Computed values

NaBr(110) (Fm-3m)/Bi2O2Se(103) (I4/mmm) interface / r²SCAN+rVV10 with HSE06 band edges / valence band offset E_v(film) − E_v(substrate): -1.27 eV / conduction band offset E_c(film) − E_c(substrate): 3.12 eV
KF(100) (Fm-3m)/CsS(010) (Immm) interface, fit 2 / r²SCAN+rVV10 with HSE06 band edges / valence band offset E_v(film) − E_v(substrate): -4.43 eV / conduction band offset E_c(film) − E_c(substrate): 1.26 eV
TlBiTe2(0001) (R-3m)/Zn3Mo2O9(001) (P2_1/m) interface / r²SCAN+rVV10 with HSE06 band edges / valence band offset E_v(film) − E_v(substrate): 2.68 eV / conduction band offset E_c(film) − E_c(substrate): -1.53 eV
CaTe(100) (Fm-3m)/CuInO2(01-12) (R-3m) interface / r²SCAN+rVV10 with HSE06 band edges / valence band offset E_v(film) − E_v(substrate): 0.681 eV / conduction band offset E_c(film) − E_c(substrate): 1.02 eV
KCl(100) (Fm-3m)/Cu3AsS4(110) (Pmn2_1) interface / r²SCAN+rVV10 with HSE06 band edges / valence band offset E_v(film) − E_v(substrate): -1.99 eV / conduction band offset E_c(film) − E_c(substrate): 3.63 eV
P42/mnm GeO2(100) on Pbcn AlTaO4(010), fit 2 / r²SCAN+rVV10 with HSE06 band edges / valence band offset E_v(film) − E_v(substrate): -1.48 eV / conduction band offset E_c(film) − E_c(substrate): -2.71 eV
NaI(100) (Fm-3m)/TiO2(100) (P4_2/mnm) interface / r²SCAN+rVV10 with HSE06 band edges / valence band offset E_v(film) − E_v(substrate): 1.78 eV / conduction band offset E_c(film) − E_c(substrate): 2.87 eV
ScF3(100) (Pm-3m)/Pb2ZrTiO6(110) (I4mm) [perovskite (100)] interface / r²SCAN+rVV10 with HSE06 band edges / valence band offset E_v(film) − E_v(substrate): -3.35 eV